1. CsCl-type NiAl Σ3 (111)[1-10] symmetric tilt boundary with Sn replacing Al, 1.76 solute atoms per nm²: GGA-PBEsol (remark: not checked against measurements) segregation energy from the same sort of site in bulk NiAl (negative if bound) at the most stable site -0.82 eV